Computed values

CuGa$_2$Si$_2$N$_5$ (Cmc2$_1$); r²SCAN; net magnetization 0.00 μ_B/atom
InAl3P4 (P-43m); r²SCAN; cell volume per atom 21.7 Å³/atom
CaMo (P4/nmm); r²SCAN; enthalpy of formation 0.33 eV per atom
ilmenite silver metaantimonate; r2SCAN+rVV10; crystal density 6.77 g/cm3; cohesive energy of the solid 4.08 eV per atom
BaCu$_2$O$_3$ (Pnma); r2SCAN+U; crystal density 6.26 g/cm3
Zn$_2$WO$_5$ (Pc); r²SCAN; net magnetization 0.00 μ_B/atom
CoPd$_{17}$Ge$_3$Si$_6$ (Amm2); r²SCAN; computed electronic band gap 0.00 eV
WSb$_2$F (P$\bar{3}$); r2SCAN+rVV10; enthalpy of formation -0.74 eV per atom